Computed values

According to PBE, Pd3Ni3Mn2N2 [P4mm] (+1.6% uniaxial strain along [001], other dimensions held) has a net magnetization of 1.0 μB per atom.
According to PBEsol, cubic TiSi (titanium monosilicide) [Fm-3m] has a cell volume per atom of 16 Å³/atom.